Na2Li2InVO6 in Cm by PET-OMAD-S+D3(BJ) (machine-learned potential) (remark: doubtful: the cell and its end members may not have kept one structure) -> ΔH_mix relative to Li4InVO6 (Cm) and Na4InVO6 (Cm) 76.22 meV per atom